PBEsol ΔSCF on r2SCAN geometries gives carbon at the sulfur position next to selenium at the sulfur position in 2H-MoS2 (P63/mmc) (2H polytype, at the measured lattice, charge 0, atom: Mo with 1 C at 2.02 Å, 4 S at 2.40 to 2.41 Å and 1 Se at 2.55 Å, 2.0 Å from the defect) (remark: such values missed their lab check, which had only other elements) a Mo 3d core-level binding energy shift from the defect-free crystal of -0.22 eV.